Calculated properties

Formula	Functional	Remark	Electron barrier [eV]	Hole barrier [eV]
LaRh<sub>2</sub>(111) (Fd-3m) on top of disilicon dinitride oxide (110) (Cmc2<sub>1</sub>)	r2SCAN+rVV10 with HSE06 band edges	this method failed a lab check: a barrier's change between two metals on one substrate	2.87	3.78